Calculated properties

With DD-PBE0 on r²SCAN geometries, we obtain for a single Ni interstitial in densified amorphous SiO₂ (q = +3, midgap Fermi level, mean over the most stable site in each supercell) (remark: not checked against measurements; the glass is a bond-switching model; charge or spin leaves the guest in some cells; an electronic state is unsure; this method may prefer other sites) an E_sol vs. isolated Ni atom of 3.19 eV.

Calculations on Al-O bond breaking by H2O in the water-solvated AlCl₂(H₂O)-OAl(OH)₂(H₂O) cluster model of Al₂O₃ (pure-water hydrolysis, 3 explicit water molecules added) with ωB97M-V/C-PCM//B3LYP-D4 (remark: this method missed its lab check; includes the metal's uptake of water; the metal may hold too few waters; forms with a further bridge, which can be much lower, were left out) yield a ΔGRC relative to isolated reactants (T = 25 °C) of -65.6 kJ/mol, a Gibbs energy of activation Δ‡G from separated reactants (aluminum–oxygen bond cleavage, T = 25 °C) of -10.0 kJ/mol and a ΔG(separated reactants → product complex) at 25 °C of -46.1 kJ/mol.